Computed values

Co diffusion along the Σ27 (115)[1-10] symmetric tilt grain boundary in fcc Cu by r2SCAN meta-GGA (remark: this method missed its lab check; may depend on the cell's width) => migration energy of the Co interstitial or interstitialcy along [55-2] 0.83 eV